We ran HSE on a neutral Si-on-Ti antisite (next to 3 Ni, 7 Si and 2 Ti) in HfTi3Ni3Si5 [Pm] (24-atom cell) (remark: doubtful: a label or description may not fit the structure that was computed) and found that its average DOS within approximately ±0.4 eV of the Fermi level is 0.396 states/eV per atom.